r²SCAN+U predicts that Cu2MnSn3O8 (space group R-3m) has a D_calc of 6.22 g cm⁻³, an energy above the convex hull of competing phases of 139 meV/atom and a total DOS at the Fermi energy of 0.02 per eV per atom.
r²SCAN gives Ti2SiO6 (space group P-1) a D_calc of 3.57 g cm⁻³, an energy above the convex hull of competing phases of 38 meV/atom and a cohesive energy of 6.64 eV/atom.